When LiGaNpCl$_6$ [P4$_2$nm] is calculated with r2SCAN+U, the Np magnetic moment is 2.89 Bohr magnetons.
When CaFeO3 [Imma] is calculated with r2SCAN+U, the Ca 3d PDOS at E$_F$ (states/eV/Ca atom) is 0.004, the Fe 3d PDOS at E$_F$ (states/eV/Fe atom) is 0.12 and the O 2p PDOS at E$_F$ (states/eV/O atom) is 0.13.
When Fr$_3$PaSe$_4$ [Cmmm] is calculated with r2SCAN+rVV10, the E(VB) − E(VB−1) is 0.44 eV.
When Fr2AgPS4 [P-1] is calculated with r2SCAN+rVV10, the principal EFG component V$_{zz}$ at the Ag site is 10.2 ×10²¹ V/m², the Ag quadrupolar asymmetry parameter η$_Q$ is 0.51, the principal EFG component V$_{zz}$ at the P site is -1.01 ×10²¹ V/m² and the P quadrupolar asymmetry parameter η$_Q$ is 0.78.
When ZnVMoO$_4$ [C2/c] is calculated with r2SCAN+U, the incompressibility is 178 GPa.
When Li4EuN2 [I4_1/amd, tetragonal] is calculated with r2SCAN, the principal EFG component V$_{zz}$ at the Eu site is -11.0 ×10²¹ V/m², the Eu quadrupolar asymmetry parameter η$_Q$ is 0.00, the unsigned quadrupole coupling constant (QCC) of Eu is 240 MHz, the highest nuclear quadrupole resonance frequency of europium is 72.1 MHz, the principal EFG component V$_{zz}$ at the N site is -0.74 ×10²¹ V/m² and the N quadrupolar asymmetry parameter η$_Q$ is 0.59.
When NaBeGaCl$_4$ [P2$_1$/m] is calculated with r2SCAN shifted to the HSE06 gap, the static index of refraction (electronic only) is 1.79, the ε$_∞$ is 3.21, the n at 589 nm is 1.83, the birefringence in the long-wavelength limit is 0.036, the optical anisotropy Δn (589 nm) is 0.041 and the Abbe number is 28.
We ran r2SCAN on FeNiPt [C2] and found that its mean Fe Bader volume is 10.1 Å³, its mean Ni Bader volume is 10.9 Å³ and its mean Pt Bader volume is 17.4 Å³.
We ran r2SCAN on ScVB$_3$ [Cmcm] and found that its average Bader charge of Sc is 1.57 e, its average Bader charge of V is 1.11 e and its average Bader charge of B is -0.89 e.
We ran r2SCAN on KRh2P2 [I4/mmm] and found that its average Bader charge of K is 0.80 e, its average Bader charge of Rh is -0.13 e and its average Bader charge of P is -0.27 e.
When Ag2CrS2F [P-3m1] is calculated with r2SCAN, the conduction-band effective mass is 0.36 m_e.
We ran r2SCAN on TaV3C2As2 [P3m1] and found that its bare conduction-electron plasma energy E$_p$ is 4.02 eV, its lowest bare plasma energy over all polarisations is 3.84 eV, its lowest plasmon excitation energy is 21.78 eV, its Q$_{LSP}$ (−ε′/ε″) at 633 nm is 0.03, its α$_s$ (opaque sample) is 43 % and its daylight transmittance of a 10 nm film is 25 %.
We ran r2SCAN on Hf$_3$Ni$_2$Cu$_3$ [P$\bar{6}$2m] and found that its σ$_{abs}$/V for a small spherical nanoparticle in water at λ = 400–700 nm is 15 μm²/μm³ and its σ$_{abs}$/V for a small spherical nanoparticle in water at λ = 700–1350 nm is 4.7 μm²/μm³.
We ran r2SCAN on Hf$_3$Zr$_3$CoSb$_2$ [P$\bar{6}$2m] and found that its shear modulus G is 77.1 GPa, its tensile modulus is 193 GPa, its Poisson's ratio is 0.25, its density ρ is 9.84 g/cm³, its B is 128 GPa and its universal elastic anisotropy index is 0.14.
We ran r2SCAN on YCu4In6 [I-42m] and found that its unscreened plasma frequency is 4.19 eV, its root-mean-square Fermi velocity is 6.91 ×10⁵ m/s, its interconnect figure of merit ρλ is 20.9 ×10⁻¹⁶ Ω m², its ω$_p$,min is 3.72 eV, its maximum plasma energy ħω_p is 4.40 eV and its electrical resistivity times electron mean free path (ρ·λ) for transport along the best axis is 19.1 ×10⁻¹⁶ Ω m².
We ran r2SCAN on Mg$_2$RhP [Amm2] and found that its minimum rhodium–phosphorus bond distance d$_{min}$ is 2.26 Å and its minimum magnesium–phosphorus bond distance d$_{min}$ is 2.67 Å.